When La$_2$Sc$_3$ [R$\bar{3}$m, no. 166] is calculated with r²SCAN, the absorption of a small sphere in water (400 to 700 nm) is 15 μm²/μm³ and the absorption of a small sphere in water (700 to 1350 nm) is 3.7 μm²/μm³.

We ran r²SCAN on Hf6Al2N [Fm-3m] and found that its interband ε2 (3 eV) is 15 and its interband ε2 (5 eV) is 10.

When Cr$_2$AsN [Pmmn, no. 59] is calculated with r²SCAN, the formation energy is -0.45 eV/atom.

We ran r²SCAN on La$_3$PdAl$_3$Ge$_2$ [P$\bar{6}$2m, no. 189] and found that its states at the Fermi level is 0.46 per eV per atom.

When Cs$_5$HI$_4$ [I4, no. 79] is calculated with r2SCAN+rVV10, the formation energy is -1.44 eV/atom.

When K$_2$GeCl$_4$F$_2$ [C2/m, no. 12] is calculated with r²SCAN, the electron density of states mass is 0.82 m_e, the effective density of conduction states at 300 K is 1.9e+19 per cm³, the distance to the next conduction band is 3.11 eV, the hole mass is 1.7 m_e, the hole density of states mass is 2.7 m_e and the effective density of valence states at 300 K is 1.1e+20 per cm³.

We ran r²SCAN on YCuGe3 [P2/m] and found that its formation energy is -0.41 eV/atom.

When Mg$_2$Zn$_4$Ga$_3$ [P$\bar{1}$, no. 2] is calculated with r²SCAN, the elastic constant (C44) is 23.6 GPa, the elastic constant (C55) is 8.9 GPa, the elastic constant (C66) is 8.3 GPa, the elastic constant (C14) is -6.0 GPa, the elastic constant (C15) is 0.6 GPa and the elastic constant (C16) is 0.5 GPa.

We ran r²SCAN on Sc$_4$SnGeN [Cmcm, no. 63] and found that its plasma frequency is 1.95 eV, its rms Fermi velocity is 2.00 ×10⁵ m/s, its resistivity times mean free path is 28.4 ×10⁻¹⁶ Ω m², its lowest plasma frequency is 1.85 eV, its highest plasma frequency is 2.02 eV and its resistivity times mean free path along best axis is 26.7 ×10⁻¹⁶ Ω m².

We ran r²SCAN on BaPd$_8$O$_{16}$ [Pc, no. 7] and found that its nearest neighbours (Pd–O) is 1.97 Å and its nearest neighbours (Ba–O) is 2.91 Å.

When C10H10F6N2Ti [Ibam] is calculated with r2SCAN+rVV10, the volume is 9.2 Å³/atom.

When BeHCl [Cmc21] is calculated with r2SCAN+rVV10, the formation energy is -0.90 eV/atom.